DFT results

TiTaMnNi [F4̄3m] by GW (G0W0@PBE) → theoretical energy band gap 0.0 eV
Ti2NbRhAl4 [Pmmm] by LAK → theoretical energy band gap 0.0 eV